With HSE06 on r2SCAN geometries, we obtain for an In atom (bonded to 6 O; 3.39 Å from the defect) at an O vacancy holding one H (charge +1; as H on metal; the missing O was bonded to 2 Ga and 1 Zn; nearest metals Ga at 1.8 Å, Zn at 2.0 Å, Ga at 2.8 Å, In at 2.9 Å and In at 3.4 Å) in amorphous form of InGaZnO4 (remark: such values missed their lab check, which had only other elements; a learned potential made the glass; includes a lasting rearrangement of the glass) a ¹¹⁵In nuclear quadrupole coupling constant (C_Q) of -348 MHz.

With CCSD(T)//PBE0-D3(BJ), we obtain for the gas-phase reaction Al(NMe2)(OiPr)2 → Al(OiPr)2 + NMe2 (remark: not checked against measurements) a DH_298 (bond dissociation enthalpy) of 391.9 kJ mol⁻¹.

With LAK with a full core hole on r2SCAN geometries, we obtain for an O atom (neighbours Ga at 1.90 Å (which has 4 O), Zn at 2.02 Å (5 O), Zn at 2.07 Å (4 O), Zn at 2.10 Å (5 O); 3.96 Å from the defect) at an O vacancy (charge 0; the missing O was bonded to 1 In, 1 Ga and 1 Zn; nearest metals Ga at 1.4 Å, Zn at 1.5 Å, In at 2.8 Å, Ga at 3.3 Å and Zn at 3.5 Å) in amorphous indium gallium zinc oxide with an atomic ratio of In:Ga:Zn = 1:1:4 (1 eV line broadening, absolute energy scale set by the measured peak of ZnO) (remark: such values missed their lab check; a learned potential made the glass) a photon energy at which the O K-edge absorption cross section first reaches 0.25 Mb of 532.21 eV, an O K-edge absorption centroid position in the 528–548 eV window of 538.45 eV, a photon energy of the 1st of 3 absorption maxima at the oxygen K edge of 534.0 eV, an E_peak (O K-edge XAS, 2nd of 3 peaks) of 538.0 eV and an O K-edge XAS peak energy E_peak (3rd of 3) of 541.9 eV.

Calculations on rutile TiO2 with 2 Al for Ti and 1 O vacancy in 16 formula units (lowest arrangement found, (101) film strained 50% of the way to the lattice of RuO2, space group P1) with DD-PBE0 on r2SCAN+rVV10 geometries (remark: not checked against measurements; the rutile cell can't hold a distortion that may lower it; for one orientation of the dopants) yield a calculated band gap Eg of 3.32 eV.

Calculations on interstitial C in beta-Ga2O3 (space group C2/m) (charge +3, spin 1/2, about Cs symmetry, nucleus: Ga with 6 O at 1.87 to 2.16 Å, 2.56 Å from the atom with the most spin) with r2SCAN on HSE06 geometries (remark: this charge is never the stable one; the sign means little, as η is near 1) yield a ⁶⁹Ga quadrupolar coupling constant CQ of 21.6 MHz.

With r2SCAN+rVV10, we obtain for wz-GaN with a cation-site Y concentration of 16.7% ((0001) epitaxial film, +1% biaxial strain, alloy modeled by one Ga40Y8N48 SQS) a mean basal-plane Born effective charge of Ga (⊥ c) of 2.69 e, a mean Born effective charge of gallium parallel to the c axis of 2.77 e, a mean basal-plane Born effective charge of Y (⊥ c) of 3.19 e, a mean Born effective charge of yttrium parallel to the c axis of 3.53 e, a mean basal-plane Born effective charge of N (⊥ c) of -2.77 e and a mean Born effective charge of nitrogen parallel to the c axis of -2.90 e.

With harmonic transition-state theory on r2SCAN+rVV10//rev-vdW-DF2, we obtain for cyclo[C(CH3)(SiCl2)CHCHCHCH]* → cyclo[C(CH3)(SiCl)CHCHCHCH]* + Cl* on Si-terminated PtSi(011) (b < a < c) (remark: the same calculation in rev-vdW-DF2 missed its lab check on barriers) a log10(kf/s⁻¹) at 200 °C of 7.8, a log10(kf/s⁻¹) at 300 °C of 8.8 and a log10(kf/s⁻¹) at 400 °C of 9.5.

Calculations on a free-standing (101) slab of tetragonal (P42/nmc) ZrO2 with 2 cation layers (indexed with a = 3.6 Å, b = 3.6 Å, c = 5.2 Å, no adsorbates) with PBEsol on r2SCAN+rVV10 geometries (remark: not checked against measurements) yield an E_surf (mean of both faces) of 1.14 J m-2, an energy above the bulk monoclinic (P21/c) polymorph of 887.1 meV per cation, an E(parent bulk) − E(monoclinic P21/c bulk) of 78.7 meV per cation and a vacuum-level difference ΔE_vac between the two sides (absolute value) of 0.00 eV.

Calculations on an O atom (neighbours Ga at 1.87 Å (which has 4 O), In at 2.09 Å (5 O), In at 2.10 Å (4 O); 2.35 Å from the defect) at an O vacancy (charge 0; the missing O was bonded to 3 In; nearest metals In at 1.7 Å, In at 2.1 Å, In at 2.1 Å, In at 3.1 Å and In at 3.6 Å) in amorphous indium gallium zinc oxide with an atomic ratio of In:Ga:Zn = 10:1:1 with r²SCAN (remark: such values missed their lab check; a learned potential made the glass) yield a C_Q(¹⁷O) of 4.30 MHz and an EFG tensor asymmetry of 0.06.

With LDA, we obtain for wurtzite-type ZnO ((0001) film, equibiaxial strain +2% (tensile positive)) (remark: not checked against measurements) an electromechanical coupling coefficient k_t² of 12.2 %.

Calculations on the etch step *Hf + *OH + HF(g) + NH3(g) → *Hf-F + H2O(g) + NH3(g) (HF turning OH into H2O, with NH3 as the proton's relay) on hydroxylated monoclinic HfO2(-111) with 2.3×10¹⁴ terminal and 2.3×10¹⁴ bridging OH/cm² (1.31 nm² surface cell) with r2SCAN+rVV10 (remark: not checked against measurements; no saddle was found; the barrier from the intact adsorbed state is unknown) yield an ETS − EIS of 0.00 eV and an overall barrier including desorption (largest rise from any state to a later one) of 1.98 eV.

Calculations on the gas-phase reaction IrCp(CO)(NCMe) → IrCp(CO) + MeCN (NCMe: acetonitrile) with CCSD(T)//PBE0-D3(BJ) (remark: not checked against measurements; a ground state's spin is unsure) yield a DH_298 (bond dissociation enthalpy) of 161.1 kJ mol⁻¹.

With r²SCAN, we obtain for Nb incorporated on the Si sublattice (NbSi) in 4H-SiC (space group #186) (Si(k) site, total magnetization 0 μ_B (q = +1) and 1 μ_B (q = 0)) (remark: such barriers missed their lab check, and real ones can be far lower) an Eb,n (classical, CC diagram, q = +1 before capture) of 0.28 eV, a Marcus barrier height for electron trapping at the defect with charge +1 of 0.18 eV, a classical hole trapping barrier from configuration-coordinate potential energy curves, defect charge 0 before capture of 1.51 eV and a Marcus hole-capture barrier, q = 0 of 1.60 eV.

Calculations on Ca substituting for Cd at an intrinsic stacking fault (ISF) on (111) in CdTe (space group #216) (charge state 0) with r²SCAN yield a QTAIM charge of Ca in the site adjacent to the fault plane of 1.47 e, a shortest interatomic distance from Ca at the site adjacent to the fault plane (closest site) of 3.018 Å, a Bader charge of Ca far from the fault of 1.47 e, a dNN(Ca) far from the fault of 3.017 Å and a defect relaxation volume away from the fault, in the bulk-like region of 16.9 Å³.

Calculations on a single gas-phase pair of neutral As and Te atoms (spin treatment: unrestricted, state: lowest found) with scalar-relativistic r2SCAN yield a mean-square total spin ⟨S²⟩ at a distance of 0.3 Å of 0.79, a mean-square total spin ⟨S²⟩ at a distance of 0.35 Å of 0.75, a mean-square total spin ⟨S²⟩ at a distance of 0.45 Å of 8.75, a mean-square total spin ⟨S²⟩ at a distance of 0.5 Å of 3.75, a mean-square total spin ⟨S²⟩ at a distance of 0.6 Å of 3.76 and a mean-square total spin ⟨S²⟩ at a distance of 0.7 Å of 3.76.

Calculations on amorphous indium gallium oxide (1:5 In:Ga) with one O replaced by F (O site originally coordinated by three Ga atoms at 1.83, 1.95 and 1.95 Å) with HSE06 (relaxed in HSE06) (remark: a learned potential made the glass; not checked against measurements; one site in one model) yield a reaction energy for filling the oxygen vacancy with ½F2 (charge state 0 → +1, Fermi level at the CBM, negative if favorable) of -4.78 eV and a reaction energy for filling the oxygen vacancy with ½F2 (charge state +2 → +1, Fermi level at the CBM, negative if favorable) of -4.84 eV.